DFT results

DFT-r2SCAN run on Zr2Cr4Si5 (Ibam) finished: electrons per atom (filled shells, Zr 4d) = 3.3, band centre from the Fermi level (filled shells, Zr 4d) = -2.86 eV, electrons per atom (filled shells, Cr 3d) = 5.3, band centre from the Fermi level (filled shells, Cr 3d) = -2.24 eV, electrons per atom (filled shells, Si 3p) = 2.9, band centre from the Fermi level (filled shells, Si 3p) = -4.00 eV
DFT-r2SCAN run on Ca-Pd compound Ca₅Pd₂ (C2/c, #15) finished: electrons per atom (filled shells, Pd 4d) = 9.7, band centre from the Fermi level (filled shells, Pd 4d) = -3.03 eV
DFT-r2SCAN run on Sc6IrAg5 (Cmmm) finished: electrons per atom (filled shells, Sc 3d) = 1.9, band centre from the Fermi level (filled shells, Sc 3d) = -1.97 eV, electrons per atom (filled shells, Ir 5d) = 8.1, band centre from the Fermi level (filled shells, Ir 5d) = -2.89 eV, electrons per atom (filled shells, Ag 4d) = 9.7, band centre from the Fermi level (filled shells, Ag 4d) = -5.38 eV
r2SCAN+rVV10 run on β-Bi₂Rh finished: electrons per atom (filled shells, Rh 4d) = 8.5, band centre from the Fermi level (filled shells, Rh 4d) = -2.54 eV, electrons per atom (filled shells, Bi 6s) = 1.8, band centre from the Fermi level (filled shells, Bi 6s) = -10.99 eV, electrons per atom (filled shells, Bi 6p) = 3.0, band centre from the Fermi level (filled shells, Bi 6p) = -3.13 eV